Simulation summary

r2SCAN+SOC run on Hf2Ti3CN4 in I4mm, (110) surface, 4.4 Å film (remark: doubtful: it includes the strain energy of another functional's geometry) finished: surface energy = 1.63 J m⁻²